DFT results

compound & case & theory & d$_{min}$(P–Ru), adsorbate P to surface Ru [Å] & shortest bond between an P atom of the adsorbate and an P atom of the surface [Å] & d(F–P) in the adsorbate [Å] \\
\hline
PF$_3$ on Ru/Si-terminated CsCl-type RuSi(110) precovered with 6.2 P atoms per square nanometre & 0.97 nm² surface supercell & rev-vdW-DF2 & 2.23 & 2.80 & 1.58 \\